Computed values

* Fe-Pt-Pd compound FePt2Pd [#123]: r2SCAN-L (remark: not the ground state) net magnetic moment μ 1.0 μB/atom